First-principles data

Formula & Space group & System & Functional & Remark & Fermi-level DOS per atom [states/(eV atom)] \\
\hline
Ni$_2$Si & Pnma, no. 62 & free-standing wire, 0.81 nm across and running along [010],, 18 atoms per repeat, as Ni12Si6 & RPBE on rescaled r²SCAN geometries & partly reconstructed from the ideal cut & 0.564 \\